First-principles data

formula, symmetry, case, method, remark, result
InAsO3, R3m, -, PBEsol, -, average volume per atom 16 Å³/atom
Ni2ZrLa, Amm2, -, MACE-MPA-0 (machine-learned potential), -, incompressibility 68 GPa
Sn2ZrSSe5, P3m1, -, rVV10, -, lowest optical phonon frequency at Γ (imaginary shown as negative) 19.88 cm^-1
L12 Ni3Au, -, -, LDA, -, D(E) averaged from about 0.2 eV below to about 0.2 eV above EF 1.675 states/eV per atom; average Fermi velocity 1.981 10⁵ m/s; spin polarization P close to the Fermi level -77.59 %; maximum local spin moment 0.484 Bohr magnetons
ordered K0.5Rb1.5Se0.5Te0.5, R3m, -, PBEsol, -, theoretical electronic band gap 1.8 eV
PtKRbH2, R3m, -, r2SCAN, -, lattice parameter a 5.139 Å; lattice parameter c 17.57 Å; density ρ 3.987 g/cm^3; mean NN distance 2.109 Å
PbInTlBr2I2, Cm, -, HSE06, -, average volume per atom 41 Å³/atom
ordered BaPdSi0.5Ge2.5, Amm2, -, OFR2, -, average volume per atom 21 Å³/atom
CuAuCa2, Fm-3m, -, r2SCAN, -, theoretical electronic band gap 0.0 eV
CdLi2SiSe2STe, Cm, ε_biax = +2.4% in the (001) plane, SevenNet-l3i5 (machine-learned potential), -, average volume per atom 26 Å³/atom
ZnHfO3, Pnma, -, PBEsol, doubtful: two programs disagree under PBEsol; without LO-TO splitting, ω_max(Γ) 737 cm^-1
TaNbGe, Fmmm, -2% uniaxial strain along [001], r2SCAN, -, D(E) averaged from about 0.2 eV below to about 0.2 eV above EF 0.575 states/eV per atom; strain energy 5.678 meV atom⁻¹; uniaxial stress σ (positive in tension) -5.578 GPa